Ba$_{3}$O$_{4}$Sr in #65 / DFT (PBEsol) / volume per atom: 20 Å³ per atom